Simulation summary

- interstitial H in non-crystalline In-Ta oxide of metal ratio In:Ta = 5:1, averaged across sites: DFT (r2SCAN) (remark: a learned potential made the glass; not checked against measurements; some of its traps are shallow in r2SCAN, and may ionise in a larger cell) energy as a hydroxyl beside two trapped electrons less that as a hydride (charge -1) -0.59 eV